First-principles data

crystal; symmetry; system; method; remark; ZPE-uncorrected E_bind(O_i–vacancy) with attraction taken as positive [eV]; Eb(O–vacancy) for interstitial O (positive = bound, incl. r²SCAN ZPE) [eV]
VSi2; P6222; O trapped at a vacancy of Si, O next to 1 Si and 2 V; r²SCAN+rVV10 on rescaled r²SCAN geometries; not checked against measurements; 2.03; 2.06